Relaxed structures from a DFT study of Pd on Si's site in SiC (P63mc); 4H polytype, hexagonal (h) Si site

They can include metastable forms, forms that only their symmetry keeps from distorting, and reference structures, such as a clean host or a free molecule. Many lattices were held, and may come from another functional.

A supercell with the defect (36 C, 1 Pd and 35 Si atoms, charge +2), relaxed in r2SCAN:
72
Lattice="9.228 0 0 4.614 7.9917 0 0 0 10.0714" pbc="T T T"
C 1.65 2.728 1.835
C 7.577 2.729 1.835
C 4.613 7.862 1.835
C 4.613 2.673 1.88
C 3.084 5.323 1.88
C 6.144 5.322 1.88
C 9.228 5.332 1.887
C 7.694 7.989 1.887
C 10.761 7.989 1.887
Si 3.11 1.747 2.544
Si 6.118 1.747 2.543
Pd 9.227 1.775 2.496
Si 4.613 4.439 2.533
Si 7.697 4.484 2.544
Si 10.757 4.482 2.543
Si 6.193 7.089 2.543
Si 9.227 7.103 2.526
Si 12.261 7.088 2.544
C 3.082 1.773 4.418
C 6.146 1.773 4.416
C 4.613 4.44 4.417
C 7.689 4.447 4.418
C 10.766 4.445 4.417
C 6.156 7.1 4.417
C 9.228 7.103 4.413
C 12.298 7.099 4.418
C 9.228 1.776 4.528
Si 1.578 2.686 5.048
Si 4.614 2.668 5.045
Si 7.649 2.687 5.048
Si 3.079 5.325 5.045
Si 6.148 5.326 5.045
Si 9.227 5.335 5.049
Si 4.613 7.945 5.048
Si 7.696 7.987 5.049
Si 10.759 7.987 5.049
C 0 0 6.927
C 1.537 2.663 6.927
C 4.613 2.662 6.926
C 7.69 2.663 6.927
C 6.153 5.328 6.926
C 9.228 5.331 6.926
C 12.302 5.329 6.926
C 7.692 7.99 6.926
C 10.763 7.99 6.926
Si 1.545 0.883 7.541
Si 7.681 0.883 7.541
Si 3.083 3.556 7.545
Si 6.144 3.556 7.545
Si 9.228 3.561 7.541
Si 4.613 6.207 7.545
Si 4.613 0.886 7.556
Si 7.691 6.216 7.556
Si 10.764 6.216 7.556
C 1.542 0.885 9.438
C 4.613 0.887 9.449
C 7.685 0.886 9.438
C 3.084 3.556 9.443
C 6.143 3.556 9.443
C 9.228 3.557 9.438
C 4.613 6.206 9.443
C 7.69 6.216 9.45
C 10.765 6.216 9.449
Si 9.227 0.001 10.008
Si 1.537 2.662 10.008
Si 7.691 2.664 10.008
Si 4.614 2.657 10.062
Si 6.157 5.331 10.062
Si 9.228 5.333 10.065
Si 12.297 5.331 10.062
Si 7.694 7.989 10.065
Si 10.761 7.989 10.065

A supercell with the defect (128 C, 1 Pd and 127 Si atoms, charge +2), relaxed in r2SCAN:
256
Lattice="12.304 0 0 6.152 10.6556 0 0 0 20.1428" pbc="T T T"
C 1.664 2.735 1.834
C 10.648 2.722 1.835
C 6.145 10.527 1.835
C 4.626 2.672 1.881
C 7.681 2.671 1.881
C 3.088 5.335 1.881
C 6.153 5.329 1.886
C 9.22 5.333 1.883
C 12.302 5.332 1.887
C 4.616 7.981 1.882
C 7.69 7.983 1.884
C 10.764 7.99 1.887
C 13.839 7.99 1.887
C 15.369 10.649 1.886
C 9.232 10.65 1.887
C 12.302 10.653 1.887
Si 3.121 1.749 2.543
Si 9.187 1.746 2.541
Si 6.154 1.763 2.53
Pd 12.314 1.784 2.495
Si 4.621 4.445 2.527
Si 7.688 4.446 2.526
Si 10.76 4.486 2.536
Si 13.843 4.492 2.542
Si 6.155 7.1 2.526
Si 9.232 7.107 2.524
Si 12.302 7.114 2.524
Si 15.371 7.111 2.529
Si 7.727 9.741 2.536
Si 16.873 9.747 2.54
Si 10.775 9.76 2.524
Si 13.83 9.76 2.524
C 3.086 1.775 4.419
C 6.154 1.775 4.415
C 9.221 1.775 4.418
C 4.616 4.441 4.415
C 7.691 4.441 4.415
C 10.764 4.448 4.416
C 13.847 4.449 4.419
C 6.153 7.105 4.414
C 9.23 7.105 4.413
C 12.305 7.106 4.414
C 15.38 7.106 4.415
C 7.696 9.762 4.416
C 10.768 9.768 4.414
C 13.842 9.768 4.414
C 16.913 9.763 4.418
C 12.306 1.778 4.532
Si 4.625 2.669 5.05
Si 7.681 2.669 5.049
Si 3.086 5.335 5.049
Si 6.153 5.329 5.046
Si 9.22 5.335 5.048
Si 4.613 7.981 5.048
Si 7.692 7.981 5.048
Si 10.767 7.992 5.046
Si 13.84 7.992 5.047
Si 12.304 10.654 5.048
Si 1.581 2.689 5.057
Si 10.724 2.688 5.055
Si 12.303 5.337 5.052
Si 6.152 10.608 5.054
Si 9.236 10.65 5.053
Si 15.372 10.651 5.054
C 0 0.001 6.931
C 3.077 -0.001 6.928
C 6.152 -0.001 6.927
C 9.227 -0.001 6.928
C 1.538 2.664 6.933
C 4.616 2.664 6.927
C 7.689 2.664 6.927
C 10.767 2.664 6.932
C 3.077 5.329 6.927
C 6.152 5.328 6.927
C 9.227 5.329 6.927
C 12.304 5.329 6.928
C 4.613 7.991 6.927
C 7.691 7.99 6.926
C 10.766 7.992 6.926
C 13.841 7.992 6.927
Si 1.542 0.884 7.564
Si 4.616 0.887 7.564
Si 7.686 0.887 7.564
Si 10.76 0.884 7.564
Si 3.085 3.557 7.566
Si 6.151 3.553 7.565
Si 9.218 3.557 7.565
Si 12.303 3.557 7.565
Si 4.615 6.214 7.565
Si 7.688 6.214 7.564
Si 10.764 6.217 7.564
Si 13.842 6.217 7.564
Si 6.151 8.868 7.565
Si 9.229 8.876 7.564
Si 12.303 8.879 7.563
Si 15.377 8.876 7.564
C 1.536 0.886 9.449
C 10.764 0.886 9.449
C 12.302 3.55 9.449
C 4.612 0.886 9.45
C 7.688 0.886 9.45
C 3.074 3.55 9.451
C 6.15 3.55 9.451
C 9.226 3.55 9.45
C 4.612 6.214 9.451
C 7.688 6.214 9.451
C 10.764 6.214 9.45
C 13.84 6.214 9.45
C 6.15 8.878 9.45
C 9.226 8.878 9.45
C 12.302 8.878 9.45
C 15.378 8.878 9.45
Si 1.537 2.663 10.076
Si 4.614 2.662 10.077
Si 7.688 2.662 10.076
Si 10.765 2.663 10.076
Si 6.151 5.327 10.077
Si 9.227 5.329 10.076
Si 12.303 5.329 10.076
Si 15.379 5.329 10.077
Si 7.691 7.99 10.076
Si 10.766 7.991 10.076
Si 13.84 7.991 10.076
Si 16.915 7.99 10.076
Si 6.151 10.654 10.076
Si 9.228 10.654 10.076
Si 12.303 10.654 10.076
Si 15.377 10.654 10.076
C 0 0 11.959
C 3.076 0 11.96
C 6.152 0 11.96
C 9.228 0 11.96
C 1.538 2.664 11.959
C 4.614 2.664 11.96
C 7.69 2.664 11.96
C 10.766 2.664 11.959
C 3.076 5.328 11.96
C 6.152 5.328 11.961
C 9.228 5.328 11.96
C 12.304 5.328 11.96
C 4.614 7.992 11.96
C 7.69 7.992 11.96
C 10.766 7.992 11.96
C 13.842 7.992 11.96
Si 3.077 1.776 12.588
Si 6.153 1.776 12.589
Si 9.228 1.776 12.588
Si 12.305 1.777 12.587
Si 4.615 4.441 12.589
Si 7.691 4.441 12.589
Si 10.767 4.441 12.588
Si 13.843 4.441 12.588
Si 6.153 7.104 12.589
Si 9.229 7.105 12.589
Si 12.305 7.105 12.589
Si 15.38 7.105 12.589
Si 7.691 9.768 12.588
Si 10.767 9.768 12.589
Si 13.842 9.768 12.589
Si 16.918 9.768 12.588
C 3.079 1.777 14.482
C 6.155 1.777 14.483
C 9.23 1.777 14.482
C 12.306 1.778 14.481
C 4.616 4.442 14.483
C 7.692 4.442 14.483
C 10.768 4.442 14.482
C 13.844 4.442 14.482
C 6.154 7.106 14.483
C 9.231 7.106 14.483
C 12.306 7.106 14.483
C 15.382 7.106 14.483
C 7.693 9.769 14.482
C 10.769 9.769 14.483
C 13.844 9.769 14.483
C 16.92 9.77 14.482
Si 0.001 0.001 15.095
Si 3.079 0 15.099
Si 6.153 0 15.102
Si 9.228 0 15.098
Si 1.54 2.665 15.095
Si 4.616 2.665 15.099
Si 7.691 2.665 15.099
Si 10.767 2.665 15.095
Si 3.077 5.33 15.099
Si 6.153 5.329 15.101
Si 9.229 5.329 15.099
Si 12.305 5.331 15.099
Si 4.615 7.993 15.099
Si 7.692 7.992 15.099
Si 10.768 7.993 15.102
Si 13.843 7.993 15.102
C 0.001 0 16.99
C 3.079 -0.001 16.991
C 6.152 0 16.994
C 1.54 2.665 16.99
C 4.617 2.663 16.992
C 7.69 2.663 16.993
C 10.766 2.665 16.99
C 3.077 5.331 16.992
C 6.153 5.329 16.994
C 9.229 5.33 16.993
C 12.304 5.331 16.991
C 4.613 7.992 16.993
C 7.692 7.991 16.993
C 10.767 7.992 16.994
C 13.842 7.992 16.994
C 15.378 10.654 16.99
Si 1.542 0.885 17.602
Si 4.615 0.886 17.616
Si 7.688 0.886 17.616
Si 10.76 0.885 17.601
Si 3.08 3.554 17.603
Si 6.152 3.553 17.615
Si 9.225 3.554 17.604
Si 12.304 3.557 17.602
Si 4.615 6.215 17.616
Si 7.689 6.215 17.617
Si 10.766 6.217 17.617
Si 13.841 6.217 17.616
Si 6.152 8.876 17.604
Si 9.229 8.878 17.617
Si 12.303 8.879 17.619
Si 15.378 8.878 17.617
C 1.54 0.884 19.509
C 4.612 0.886 19.518
C 7.687 0.886 19.518
C 10.758 0.883 19.506
C 3.086 3.558 19.508
C 6.151 3.552 19.516
C 9.216 3.557 19.512
C 12.302 3.554 19.509
C 4.614 6.214 19.516
C 7.688 6.214 19.518
C 10.764 6.214 19.518
C 13.84 6.214 19.518
C 6.151 8.867 19.513
C 9.226 8.878 19.518
C 12.302 8.878 19.519
C 15.377 8.878 19.518
Si 12.3 0 20.079
Si 1.542 2.665 20.077
Si 4.619 2.66 20.13
Si 7.684 2.66 20.131
Si 10.763 2.661 20.079
Si 6.152 5.328 20.138
Si 9.227 5.333 20.136
Si 12.303 5.334 20.134
Si 15.38 5.334 20.131
Si 7.695 7.988 20.136
Si 10.767 7.992 20.138
Si 13.839 7.992 20.138
Si 16.911 7.989 20.132
Si 9.233 10.651 20.134
Si 12.302 10.652 20.137
Si 15.371 10.65 20.133

A supercell with the defect (36 C, 1 Pd and 35 Si atoms, charge +2), relaxed in HSE06 with r2SCAN's correction to the forces for the k-mesh:
72
Lattice="9.2062 0 0 4.6031 7.9728 0 0 0 10.0483" pbc="T T T"
C 1.642 2.718 1.836
C 7.565 2.717 1.836
C 4.601 7.848 1.833
C 4.603 2.667 1.876
C 3.077 5.31 1.876
C 6.129 5.309 1.876
C 9.206 5.319 1.883
C 7.676 7.969 1.883
C 10.735 7.969 1.883
Si 3.108 1.742 2.541
Si 6.104 1.742 2.54
Pd 9.21 1.772 2.484
Si 4.605 4.431 2.529
Si 7.682 4.478 2.541
Si 10.734 4.477 2.54
Si 6.184 7.073 2.539
Si 9.208 7.088 2.521
Si 12.232 7.073 2.541
C 3.082 1.774 4.409
C 6.137 1.774 4.408
C 4.609 4.435 4.408
C 7.676 4.443 4.409
C 10.747 4.442 4.408
C 6.148 7.09 4.407
C 9.212 7.093 4.403
C 12.274 7.089 4.409
C 9.212 1.78 4.505
Si 1.579 2.685 5.036
Si 4.606 2.665 5.036
Si 7.632 2.686 5.036
Si 3.074 5.316 5.036
Si 6.136 5.317 5.036
Si 9.208 5.326 5.04
Si 4.605 7.929 5.036
Si 7.681 7.972 5.039
Si 10.736 7.972 5.04
C 0 0.001 6.91
C 1.533 2.657 6.911
C 4.603 2.655 6.911
C 7.673 2.657 6.911
C 6.14 5.316 6.912
C 9.206 5.318 6.912
C 12.273 5.316 6.911
C 7.675 7.971 6.911
C 10.738 7.971 6.912
Si 1.539 0.879 7.524
Si 4.601 0.882 7.54
Si 7.661 0.879 7.524
Si 3.074 3.545 7.529
Si 6.128 3.545 7.529
Si 9.204 3.55 7.524
Si 4.6 6.191 7.529
Si 7.671 6.199 7.54
Si 10.737 6.199 7.54
C 1.532 0.878 9.416
C 4.596 0.88 9.429
C 7.661 0.878 9.416
C 3.07 3.542 9.422
C 6.124 3.542 9.423
C 9.201 3.543 9.417
C 4.597 6.186 9.422
C 7.666 6.196 9.429
C 10.734 6.196 9.429
Si 4.6 2.649 10.038
Si 7.67 2.655 9.982
Si 10.737 2.654 9.982
Si 6.139 5.317 10.038
Si 9.203 5.318 10.042
Si 12.266 5.316 10.039
Si 7.673 7.968 10.042
Si 10.732 7.968 10.042
Si 13.805 7.971 9.981

A supercell with the defect (36 C, 1 Pd and 35 Si atoms, charge +2), relaxed in PBEsol with r2SCAN's correction to the forces for the k-mesh:
72
Lattice="9.2371 0 0 4.6185 7.9995 0 0 0 10.0796" pbc="T T T"
C 1.639 2.723 1.841
C 7.596 2.726 1.84
C 4.618 7.882 1.843
C 4.617 2.675 1.882
C 3.087 5.328 1.882
C 6.149 5.326 1.882
C 9.238 5.338 1.888
C 7.702 7.996 1.888
C 10.772 7.996 1.888
Si 3.113 1.75 2.548
Si 6.13 1.751 2.545
Pd 9.237 1.779 2.496
Si 4.62 4.446 2.537
Si 7.71 4.488 2.547
Si 10.769 4.486 2.546
Si 6.201 7.101 2.547
Si 9.24 7.113 2.527
Si 12.277 7.099 2.548
C 3.093 1.781 4.423
C 6.159 1.781 4.421
C 4.625 4.45 4.423
C 7.703 4.458 4.423
C 10.784 4.457 4.422
C 6.17 7.113 4.422
C 9.243 7.117 4.416
C 12.316 7.112 4.424
C 9.244 1.783 4.515
Si 1.581 2.691 5.049
Si 7.663 2.692 5.049
Si 4.621 7.959 5.05
Si 3.089 0 5.054
Si 6.154 0 5.053
Si 4.623 2.674 5.051
Si 3.085 5.334 5.051
Si 6.158 5.335 5.051
Si 9.24 5.345 5.053
C 0.001 0.001 6.933
C 1.538 2.665 6.933
C 4.619 2.664 6.934
C 7.7 2.665 6.933
C 6.161 5.334 6.934
C 9.238 5.336 6.932
C 12.315 5.334 6.934
C 7.701 7.997 6.932
C 10.774 7.998 6.932
Si 1.545 0.881 7.548
Si 7.687 0.882 7.548
Si 9.236 3.562 7.547
Si 4.616 0.884 7.563
Si 3.084 3.556 7.552
Si 6.15 3.557 7.552
Si 4.616 6.212 7.552
Si 7.697 6.22 7.563
Si 10.773 6.22 7.563
C 1.537 0.879 9.445
C 7.685 0.881 9.445
C 9.231 3.556 9.444
C 4.611 0.882 9.458
C 3.079 3.554 9.453
C 6.143 3.554 9.452
C 4.611 6.207 9.453
C 7.691 6.217 9.457
C 10.769 6.217 9.457
Si 9.232 0.001 10.02
Si 7.697 2.663 10.019
Si 10.769 2.661 10.02
Si 4.615 2.656 10.072
Si 6.16 5.334 10.072
Si 9.233 5.336 10.074
Si 12.305 5.334 10.072
Si 7.698 7.994 10.074
Si 10.768 7.995 10.074
